First-principles data

Formula  System  Theory  Remark  Optical (vertical) transition level ε_opt(0→-1) with respect to the valence band maximum of amorphous InGaZn4O7 [eV]  Energy gained by relaxing the defect in charge state -1 from the geometry of charge state 0 [eV]  Mass-weighted displacement ΔQ between charge states 0 and -1 [amu^½ Å]
near-interface Zn_Al in an a-Al2O3/a-InGaZn4O7 stack  0.1 Å from interface 2 in a-Al2O3, coordinated by 4 O  DFT-HSE06  one site in one model; the glass itself may hold the carrier; this method missed its lab check; includes rebonding  2.26  1.43  3.8